{"formula": "amorphous ternary oxide containing indium and zinc in a mole ratio of 2 to 1", "case": "In atom (bonded to 6 O; to 5 O without the defect; 2.61 Å from the defect) at interstitial H (charge +1; as a hydroxyl; nearest metals In at 2.6 Å, In at 2.7 Å, In at 3.0 Å, In at 3.1 Å and In at 3.1 Å)", "xc": "HSE06 on r2SCAN geometries", "remark": "such values missed their lab check, which had only other elements; a learned potential made the glass; includes a lasting rearrangement of the glass", "¹¹⁵In quadrupolar coupling constant C_Q [MHz]": 273}
{"formula": "amorphous ternary oxide containing indium and zinc in a mole ratio of 5 to 1", "case": "In atom (bonded to 6 O at 2.07 to 2.31 Å), undefected host, quenched structure no. 3", "xc": "LAK on r2SCAN geometries", "remark": "such values missed their lab check, which had only other elements; a learned potential made the glass", "¹¹⁵In quadrupolar coupling constant C_Q [MHz]": -237}
{"formula": "amorphous In-Ga-Zn oxide (In:Ga:Zn = 10:1:1)", "case": "In atom (bonded to 4 O; to 5 O without the defect; 2.49 Å from the defect) at an O vacancy holding one H (charge +1; as H on metal; the missing O was bonded to 3 In and 1 Ga; nearest metals Ga at 1.8 Å, In at 2.2 Å, In at 2.5 Å, In at 2.8 Å and In at 3.6 Å)", "xc": "LAK on r2SCAN geometries", "remark": "such values missed their lab check, which had only other elements; a learned potential made the glass; the structure isn't a minimum in HSE06", "¹¹⁵In quadrupolar coupling constant C_Q [MHz]": 242}
{"formula": "amorphous 3:1:1 indium-gallium-zinc oxide", "case": "In atom (bonded to 6 O at 2.12 to 2.30 Å), undefected host, quenched structure no. 7", "xc": "LAK on r2SCAN geometries", "remark": "such values missed their lab check, which had only other elements; a learned potential made the glass", "¹¹⁵In quadrupolar coupling constant C_Q [MHz]": 221}
{"formula": "amorphous 1:1:2 indium-gallium-zinc oxide", "case": "In atom (neighbours O at 2.04, 2.05, 2.07 and 2.14 Å; nearest metal Zn at 3.03 Å; 2.16 Å from the defect) at an O vacancy (charge +2; the missing O was bonded to 1 In, 1 Ga and 1 Zn; nearest metals In at 2.2 Å, Ga at 2.3 Å, Zn at 2.4 Å, Zn at 3.2 Å and Zn at 3.3 Å)", "xc": "HSE06 on r2SCAN geometries", "remark": "such values missed their lab check, which had only other elements; a learned potential made the glass", "¹¹⁵In quadrupolar coupling constant C_Q [MHz]": 372, "quadrupolar asymmetry": 0.82}
{"formula": "amorphous ternary oxide containing indium and gallium in a mole ratio of 2 to 1", "case": "In atom (bonded to 6 O; 3.44 Å from the defect) at interstitial H (charge +1; as a hydroxyl; nearest metals In at 2.4 Å, In at 2.4 Å, In at 3.0 Å, Ga at 3.1 Å and Ga at 3.1 Å)", "xc": "LAK on r2SCAN geometries", "remark": "such values missed their lab check, which had only other elements; a learned potential made the glass", "¹¹⁵In quadrupolar coupling constant C_Q [MHz]": 145}
{"formula": "amorphous 3:2:1 indium-gallium-zinc oxide", "case": "In atom (bonded to 5 O; to 6 O without the defect; 3.97 Å from the defect) at an O vacancy holding one H (charge +1; as H on metal; the missing O was bonded to 1 In, 1 Ga and 2 Zn; nearest metals In at 2.0 Å, Zn at 2.1 Å, Zn at 2.3 Å, Ga at 2.5 Å and In at 3.6 Å)", "xc": "DFT (r2SCAN)", "remark": "such values missed their lab check, which had only other elements; a learned potential made the glass; includes a lasting rearrangement of the glass; the sign means little, as η is near 1", "¹¹⁵In quadrupolar coupling constant C_Q [MHz]": 98, "quadrupolar asymmetry": 0.99}
{"formula": "amorphous-phase In2O3", "case": "In atom (bonded to 5 O; 3.97 Å from the defect) at an O vacancy (charge 0; the missing O was bonded to 4 In; nearest metals In at 1.8 Å, In at 1.9 Å, In at 2.2 Å, In at 2.9 Å and In at 3.5 Å)", "xc": "LAK on r2SCAN geometries", "remark": "such values missed their lab check, which had only other elements; a learned potential made the glass; it may ionize in a larger cell; the sign means little, as η is near 1", "¹¹⁵In quadrupolar coupling constant C_Q [MHz]": 112}